DFT results

Task: estimate the transition-state theory on optB88-vdW//r2SCAN+rVV10 (no better than guessing on published processes) result for the initial uptake of MoCl5 after the inhibitor trimethylamine (100 Pa; a full layer wherever it stays) on adsorbate-free W(110) against non-crystalline Si₃N₄ with 4.3 NH₂ and 4.3 NH per square nanometre (precursor at 10 Pa) (remark: r2SCAN+rVV10 missed its lab check on sticking probabilities; first steps on ideal surfaces, not a film's selectivity; one patch of a glass that a learned potential made; the slab has a lower form; this approach missed its lab check on selectivity; uptake on Si3N4 may be too high; uptake on W(110) is rough).
Answer: lg of the substrate-to-substrate uptake rate ratio, W(110) divided by Si₃N₄, T = 250 °C 0.0, lg of the substrate-to-substrate uptake rate ratio, W(110) divided by Si₃N₄, T = 400 °C 0.0 and lg of the substrate-to-substrate uptake rate ratio, W(110) divided by Si₃N₄, T = 550 °C 0.4